formula  symmetry  system  theory  remark  result
TaNb₃  Fm-3m, no. 225  -  PET-OMAD-S (machine-learned potential)  -  ΔHf 0.00 eV atom⁻¹
1T-PtSe₂  -  bismuth at the selenium position (BiSe), 1 in 18  PBE+D3(BJ)  -  cell length a 3.790 Å; c lattice constant 4.918 Å; average of the 3 shortest interatomic distances from the doping site 2.716 Å; ΔV/V (per-atom volumes) 2.971 %
BAs  P6₃/mmc, no. 194  sheet, 4 layers  LDA  doubtful  vacuum work function 5.19 eV
Ni₆CuAu₅  Pmm2, no. 25  -  LDA  -  near-Fermi-level density of states (DOS, window half-width ≈ 0.4 eV) 1.036 states/eV per atom; highest spin magnetic moment among all atomic sites 0.285 Bohr magnetons